Calculations on AgCuO4 [Imma] (+1% uniaxial strain along [010]) with DFT-PBE yield a longest O–neighbour distance in the first coordination sphere of 2.077 Å and a mean lateral strain ε_lat of -0.208 %. With rev-vdW-DF2, we obtain for MnTiO2Br2 [Pmm2] a longest O–neighbour distance in the first coordination sphere of 2.104 Å. With DFT-PBEsol, we obtain for NdOBr [Cmme] (+0.75% uniaxial strain along [100]) a longest O–neighbour distance in the first coordination sphere of 2.315 Å and a mean lateral strain ε_lat of -0.511 %. With DFT-PBE, we obtain for Sn2GeSiO8 [Cmm2] (+1% biaxial strain in the (001) plane) a longest O–neighbour distance in the first coordination sphere of 2.071 Å and a strain perpendicular to the (001) plane of -0.570 %. With DFT-PBE, we obtain for Y2TaAsO8 [Cm] (-1% biaxial strain in the (100) plane) a longest O–neighbour distance in the first coordination sphere of 2.324 Å and a strain perpendicular to the (100) plane of 1.226 %. With DFT-PBEsol, we obtain for TaNbO5 [P2/m] (+0.75% biaxial strain in the (001) plane) a longest O–neighbour distance in the first coordination sphere of 2.159 Å and a strain perpendicular to the (001) plane of -0.720 %. With DFT-PBE, we obtain for Ba2ScTaO6 [Amm2] (-0.5% uniaxial strain along [010]) a longest O–neighbour distance in the first coordination sphere of 2.192 Å and a mean lateral strain ε_lat of 0.100 %. With DFT-PBEsol, we obtain for Ta3NbO10 [Pm] (-3.6% biaxial strain in the (001) plane) a longest O–neighbour distance in the first coordination sphere of 2.159 Å. Calculations on Pb3ZrTi2O9 [Pm] (-0.8% biaxial strain in the (010) plane) with DFT-PBE yield a longest O–neighbour distance in the first coordination sphere of 2.112 Å and a strain perpendicular to the (010) plane of 0.610 %. With DFT-PBEsol, we obtain for MgZnO2 [Pmc21] (+2% uniaxial strain along [100]) a longest O–neighbour distance in the first coordination sphere of 1.987 Å and a mean lateral strain ε_lat of -0.765 %. Calculations on TiGe3O8 [C2/m] (-1% biaxial strain in the (010) plane) with DFT-r2SCAN yield a longest O–neighbour distance in the first coordination sphere of 1.952 Å and a strain perpendicular to the (010) plane of 0.673 %. Calculations on layered Li2MnO3 [C2/m] (+1.6% uniaxial strain along [010]) with DFT (LDA) yield a longest O–neighbour distance in the first coordination sphere of 2.114 Å and a mean lateral strain ε_lat of -0.311 %.